DFT results

| Compound | Space group | Theory | k (film, λ = 193 nm) | Film refractive index at 193 nm |
|---|---|---|---|---|
| GeNi2Sr | P63/mmc | r²SCAN, with independent particles | 1.47 | 1.68 |
| Mg3Se4O10Cl2 | C2/m | r²SCAN+U with the gap of HSE06, with independent particles | 0.47 | 2.18 |
| η-AuSn4 | Ccce | r²SCAN, with independent particles | 1.95 | 0.59 |
| Li2Cu5Si4O14 | P-1 | r²SCAN+U with the gap of HSE06, with independent particles | 0.29 | 1.81 |